| Compound | Space group | System | Theory | Energy of formation [eV per atom] | observed |
|---|---|---|---|---|---|
| Li2MnP2 | I-42d | - | r2SCAN | -0.51 | - |
| HeHg2SbF6 | P-1 | - | r2SCAN+rVV10 | -1.81 | - |
| thortveitite-type In2Si2O7 | - | - | r2SCAN+rVV10 | -2.56 | - |
| cubic Tl3OCl | Pm-3m, no. 221 | - | HSE06 | -0.42 | - |
| rhombohedral Li2SrCu2As2 | R-3m, no. 166 | - | r2SCAN | -0.76 | - |
| hexagonal ZrI2 | P6_3/mmc, no. 194 | - | r2SCAN+rVV10 | -1.02 | ZrI2 (phase not stated): formation enthalpy -259 kJ/mol (298 K) |
| Al3AsS3 | Pmm2 | - | r2SCAN | -1.04 | - |
| monoclinic BeSnF4 | P2_1/m, no. 11 | - | r2SCAN | -2.95 | - |
| Sr2SnGeO6 | I4/m | - | HSE06 | -2.27 | - |
| orthorhombic Ti2NiB2 | Cmmm, no. 65 | - | r2SCAN | -0.81 | - |
| monoclinic CaTiGeO5 | P2_1/c, no. 14 | - | r2SCAN | -2.86 | - |
| monoclinic Cs2UO2Br4 | C2/m, no. 12 | - | r2SCAN | -2.30 | - |
| tetragonal Na2CaTeI2 | I4/mmm, no. 139 | - | r2SCAN+rVV10 | -1.59 | - |
| hexagonal Sc2Al3C3N | P6_3/mmc, no. 194 | - | r2SCAN | -0.85 | - |
| tetragonal KTlCl2 | P4/mmm, no. 123 | - | optB86b-vdW | -1.65 | - |
| tetragonal Pt4Se2SCl2 | I-4m2, no. 119 | - | r2SCAN | -0.49 | - |
| K8OF3 | R-3m | - | r2SCAN+rVV10 | -1.74 | - |
| CuH | P63mc | - | r2SCAN | 0.11 | formation enthalpy 5.1 kcal/mol (298 K) |
| tetragonal ScMo2N | P4/nmm, no. 129 | - | r2SCAN | -0.93 | - |
| monoclinic CaZr2Se4 | P2/m, no. 10 | - | r2SCAN | -1.75 | - |
| P2S | Imm2 | - | r2SCAN | -0.06 | P4S2 (phase not stated): formation enthalpy -104 kJ/mol (298 K) |
| monoclinic C2HN3 | Cc, no. 9 | - | r2SCAN | 0.32 | - |
| tetragonal Cd5Te4I2 | P-4m2, no. 115 | - | optB86b-vdW | -0.42 | - |
| MoN | I41md | no spin | r2SCAN | -0.44 | MoN (phase not stated): formation enthalpy -70 kJ/mol |